Q: What does DFT (LDA) give for a bilayer of PtSSe (S-Pt-Se from the bottom) on GaS sliding from AbbA BaC to AbbA CbA stacking (sites lettered from the bottom, anions in capitals, strained to a common lattice) (remark: not checked against measurements)?
A: The peak interlayer shear stress (out of AbbA CbA stacking) is 744 MPa.